According to r2SCAN meta-GGA, a RhGa3(110) slab (Cmcm) has a surface energy of 1.04 J/m2.
At the r2SCAN meta-GGA level, a Li2Pd2H3(311) slab (Cmmm) shows a surface energy of 0.94 J/m2.
According to r2SCAN+rVV10, a Sr2MgBi2(021) slab (Cmc21) (remark: may be polar) has a surface energy of 0.71 J/m2.
According to r2SCAN meta-GGA, a Fe3Pd(210) slab (Fm-3m) has a surface energy of 2.18 J/m2.
According to r2SCAN meta-GGA, a Li3Nb2N4(0001) slab (R-3m) has a surface energy of 0.32 J/m2.
According to r2SCAN meta-GGA, the (001) surface of BaNiO3 (Pnma) (no spin) has a surface energy of 0.69 J/m2.
According to r2SCAN meta-GGA, the (10-12) face of MnB4 (manganese tetraboride) (P63/mmc) has a surface energy of 2.69 J/m2.
According to r2SCAN meta-GGA, the (001) surface of NaCdBS3 (Cc) has a surface energy of 0.29 J/m2.
At the r2SCAN meta-GGA level, the (0001) surface of NaPb2LaSnSe5 (R3m) shows a surface energy of 0.24 J/m2.
According to r2SCAN+rVV10, a GeSb2Te(11-20) slab (R3m) has a surface energy of 0.65 J/m2.
According to r2SCAN+rVV10, the (311) surface of NaSrGe2O6 (Fm-3m) has a surface energy of 1.03 J/m2.
According to r2SCAN+rVV10, an InGaN2(111) slab (I-42d) (remark: may be polar) has a surface energy of 2.38 J/m2.
According to r2SCAN+rVV10, a SnBi2Sb2(0001) slab (P3m1) has a surface energy of 0.35 J/m2.
At the r2SCAN meta-GGA level, the (11-21) surface of Fe8Co3Ni (P-3m1) shows a surface energy of 2.72 J/m2.
At the r2SCAN meta-GGA level, an In16O17(31-2) slab (Cm) shows a surface energy of 0.70 J/m2.
At the r2SCAN+rVV10 level, the (0001) surface of LiTi2Te4 (P-3m1) shows a surface energy of 0.19 J/m2.